DFT results

- Ca3OS4Ti (space group P1): r2SCAN density 2.79 g/cm³, energy relative to competing phases 59 meV per atom, cohesive energy 5.23 eV/atom
- Ge14Ta51 (space group P2), ISPIN = 1: r2SCAN density 14.98 g/cm³, cohesive energy 7.29 eV/atom, total DOS at the Fermi energy 0.58 per eV per atom
- RuIrSn6 (space group P4/n): PBEsol density 9.47 g/cm³, total DOS at the Fermi energy 0.38 per eV per atom
- ordered Sr0.5Ca0.5S (space group Pmmn): r2SCAN density 3.14 g/cm³, energy relative to competing phases 16 meV per atom, cohesive energy 4.89 eV/atom
- MoTe (space group C2/m): r2SCAN density 6.63 g/cm³, energy relative to competing phases -16 meV per atom, cohesive energy 4.23 eV/atom, total DOS at the Fermi energy 0.37 per eV per atom
- BiNbO4 (space group P63): r2SCAN density 5.48 g/cm³, energy relative to competing phases 170 meV per atom, cohesive energy 5.48 eV/atom [experimental value: BiNbO4 (phase not stated): density 7.297 g/cm³ (from XRD lattice parameters)]
- LiO8V3 (space group P21/m): r²SCAN+rVV10 density 3.63 g/cm³, energy relative to competing phases -14 meV per atom, cohesive energy 5.79 eV/atom
- Al2CaMnO6 (space group C2): r²SCAN+U density 3.57 g/cm³, energy relative to competing phases 10 meV per atom
- CoPd2ZrO6 (space group P-1): r²SCAN+U density 6.70 g/cm³
- CrO4SeSn (space group P21): r²SCAN+U+rVV10 density 5.25 g/cm³, energy relative to competing phases 100 meV per atom, total DOS at the Fermi energy 0.01 per eV per atom
- B3 MgS: r²SCAN+rVV10 density 2.08 g/cm³, cohesive energy 4.09 eV/atom [experimental value: MgS (Fm-3m): cohesive energy 4 eV per atom (from formation heats); MgS (cubic, Fm-3m): density 2.68 g/cm³ (theoretical density)]
- Ir2O5Sr (space group P-1): r2SCAN density 8.08 g/cm³, energy relative to competing phases 72 meV per atom, cohesive energy 5.22 eV/atom